DFT results

Compound; Space group; Case; Method; Lowest q = 0 optical phonon frequency ν_opt (minus sign if imaginary) [1/cm]
L12 scandium trialuminide; No. 221; ε_biax = -0.75% in the (001) plane; PET-OMat-S (machine-learned potential); 227.3
Cs2LiInI6; P4/mmm; -; PET-MAD-S 1.6 (machine-learned potential); -44.84
Cu3Au-type La3In; -; ε_biax = +1% in the (110) plane; DFT (PBE); 39.77
TiAl (titanium monoaluminide); No. 187; at a pressure of 12 GPa; AM05; 198.0